Calculated properties

According to PET-MAD-S 1.6 (machine-learned potential), Ca3 Hf2 Sb6 Zr1 (space group Cm) has a formation energy from the elements of -0.89 eV atom⁻¹. According to HSE, Ca3 Cu2 (space group Immm) has a formation energy from the elements of -0.04 eV atom⁻¹. At the GGA-PBEsol level, La4 O4 S1 Te1 (space group Cmmm) shows a formation energy from the elements of -3.11 eV atom⁻¹. According to GGA-PBEsol, Hf2 Se6 Zr1 (space group Cm) has a formation energy from the elements of -1.25 eV atom⁻¹. At the HSE level, Cu1 Ni1 W2 (space group Pmm2) shows a formation energy from the elements of 0.35 eV atom⁻¹. According to GAM, TaNbCN (space group P-3m1) has a formation energy from the elements of 0.03 eV atom⁻¹. According to MACE-MPA-0 (machine-learned potential), NaAuBaSe2 (space group P2/c) has a formation energy from the elements of -1.21 eV atom⁻¹. According to OFR2, SrSn4Se5 (space group Immm) (remark: doubtful: it includes the strain energy of another functional's geometry) has a formation energy from the elements of -0.75 eV atom⁻¹. At the BEEF-vdW level, Cd6 S1 Se3 Te2 (space group C2) shows a formation energy from the elements of -0.56 eV atom⁻¹. According to DFT-LDA, ordered In₀.₆Ga₀.₂Al₀.₂As (space group Cm) has a formation energy from the elements of -0.28 eV atom⁻¹. At the DFT-LDA level, Br3 Cs2 F3 K1 Mo1 (space group Fmm2) (remark: doubtful: it includes the strain energy of another functional's geometry) shows a formation energy from the elements of -2.09 eV atom⁻¹. According to PET-MAD-S 1.6 (machine-learned potential), Cl1 Cs2 I3 Mg1 (space group Immm) has a formation energy from the elements of -1.85 eV atom⁻¹. At the r²SCAN level, C1 N3 Nb2 V2 (space group P4mm) shows a formation energy from the elements of -0.97 eV atom⁻¹. At the HSE level, Br1 F3 Pd1 Rb1 Tl1 (space group Pm) shows a formation energy from the elements of -1.77 eV atom⁻¹. At the HSE level, As2 La3 S1 (space group P3̄m1) shows a formation energy from the elements of -2.03 eV atom⁻¹. According to PET-OMAD-S (machine-learned potential), Ir1 Zn3 (space group I4/mmm) has a formation energy from the elements of -0.24 eV atom⁻¹.